With r2SCAN+rVV10, we obtain for a ferroelectric Pca2_1 Hf₀.₅Zr₀.₅O₂(001) film sandwiched between W(110) electrodes under short-circuit conditions (8 cation planes, ordered alloy, strained bcc W (film lattice), abrupt monodomain, P vs cubic fluorite, top interface with 100% Nb outermost cations and +1/2 O per outermost cation, P away from the top interface) (remark: not checked against measurements) an out-of-plane electric field E_z inside the film (negative if antiparallel to P) of 1.8 MV/cm. Calculations on a shorted BaTiO₃-based FeCAP (P4mm phase, (001) orientation) with Pt(001) electrodes (17 cation planes thick, ending in TiO2, fcc Pt strained to fit the film, abrupt single-domain model, with Al in place of all the outermost cations at its top interface, polarized toward the top interface, reached by spontaneous reversal from the opposite polarity) with PBEsol on r2SCAN+rVV10 geometries (remark: not checked against measurements; carriers spilled into the film in r2SCAN+rVV10, so barriers and fields reflect a pinned band edge, not the interface) yield an out-of-plane electric field E_z inside the film (negative if antiparallel to P) of -1.4 MV/cm.